PtNiSi (space group F-43m), under an applied pressure of 15 GPa by DFT (PBE) => density of states within about 0.2 eV of the Fermi level 0.575 states/eV per atom, mean Fermi velocity 6.969 10⁵ m/s
NiSe (space group F-43m), on the lattice of CuSe by DFT-LDA => density of states within about 0.2 eV of the Fermi level 1.093 states/eV per atom, mean Fermi velocity 4.893 10⁵ m/s, shear modulus (Hill average) 19.46 GPa, Young's modulus (Hill average) 53.24 GPa, elastic constant C11 85.59 GPa, elastic constant C12 58.08 GPa
Fe2PtNi (space group Pmmm), +4.5% biaxial strain in the (010) plane by revPBE => density of states within about 0.2 eV of the Fermi level 0.759 states/eV per atom, mean Fermi velocity 3.352 10⁵ m/s, spin polarisation near the Fermi level -59.00 %, largest spin moment on one atom 2.833 μB
HgSn2 (space group Fm-3m) by DFT (PBEsol) (remark: doubtful) => density of states within about 0.2 eV of the Fermi level 0.372 states/eV per atom, mean Fermi velocity 7.230 10⁵ m/s
MgGeSi₂N₄ (space group I-4) by DFT (PBEsol) (remark: doubtful) => density of states within about 0.2 eV of the Fermi level 0.049 states/eV per atom
Hf₂VC₃ (space group I4/mmm) by DFT (PBEsol) => density of states within about 0.2 eV of the Fermi level 0.373 states/eV per atom
WMo (space group Amm2), -1.5% uniaxial strain along [010] by DFT (r2SCAN) => density of states within about 0.2 eV of the Fermi level 0.488 states/eV per atom
B2 ScPt (space group Pm-3m) by DFT (r2SCAN) => density of states within about 0.2 eV of the Fermi level 0.550 states/eV per atom, mean Fermi velocity 7.710 10⁵ m/s, shear modulus (Hill average) 44.76 GPa, Young's modulus (Hill average) 122.3 GPa, elastic constant C11 195.7 GPa, elastic constant C12 130.4 GPa